With PET-OMat-S (machine-learned potential), we obtain for AgIn in P-6m2, no. 187 (+3% (0001) biaxial strain) (remark: without LO-TO splitting) a maximum zone-center phonon frequency (no LO-TO splitting) of 136 cm-1.

Calculations on BaPbZrHfO6 in I-4, no. 82 with PBEsol yield a directionally averaged hole effective mass (harmonic mean) of 1.144 m0.

With CHGNet 0.3.0 (machine-learned potential), we obtain for YBaCuFeO5 in P4mm, no. 99 (-2.4% (001) biaxial strain) a cell volume per atom of 13.4 Å^3/atom.

Calculations on Cs2AgYCl6 in Fm-3m, no. 225 (in the Cs2NaYCl6 lattice) with PBEsol yield an electron effective mass m* of 0.37 m0.